{"compound": "CuZrF6", "space_group": "C2/m", "system": "(001) surface, 12.4 Å film", "method": "PBEsol+U", "electron affinity [eV]": 6.7}
{"compound": "ordered Ga0.2Al0.8P0.8As0.2 (010) surface", "space_group": "Cm", "system": "5.8 Å thin film", "method": "hybrid DFT (HSE06)", "electron affinity [eV]": 4.9}
{"compound": "ordered Mg0.5Cd0.25Hg0.25Se (11-20) surface", "space_group": "P3m1", "system": "10.7 Å thin film", "method": "DFT (PBEsol)", "electron affinity [eV]": 4.3}
{"compound": "Sb2S3", "space_group": "P-1", "system": "sheet, 2 layers", "method": "SCAN", "electron affinity [eV]": 3.4}
{"compound": "B1 SrS (110) surface", "system": "10.6 Å thin film", "method": "HISS", "electron affinity [eV]": 1.7}
{"compound": "SrTlO2Br (001) surface", "space_group": "P21/m", "system": "16.4 Å thin film", "method": "DFT (r2SCAN)", "electron affinity [eV]": 3.3}
{"compound": "Mg2Zn3S4Se", "space_group": "I-4m2", "system": "(100) surface, 7.8 Å film", "method": "hybrid DFT (HSE06)", "electron affinity [eV]": 3.2}
{"compound": "BaCa3Se4", "space_group": "P4/mmm", "system": "(110) surface, 9.2 Å film", "method": "EV93", "electron affinity [eV]": 1.6}
{"compound": "baddeleyite-type TiO2", "space_group": "P21/c", "system": "(010) surface, 4.9 Å film", "method": "DFT (PBEsol)", "electron affinity [eV]": 3.8, "expt.": "TiO2 (phase not stated): electron affinity = 3.9 eV"}
{"compound": "Ag2AlBSe4 (100) surface", "space_group": "I-4", "system": "5.8 Å thin film", "method": "mBEEF", "electron affinity [eV]": 4.5}
{"compound": "LiO2Cl", "system": "Br(Cl) in a sheet, 1 of 8 replaced", "method": "HSEsol", "remark": "doubtful", "electron affinity [eV]": 1.4}
{"compound": "CeTi2O6", "space_group": "P-31m", "system": "(10-11) surface, 13.0 Å film", "method": "hybrid DFT (HSE06)", "electron affinity [eV]": 4.6}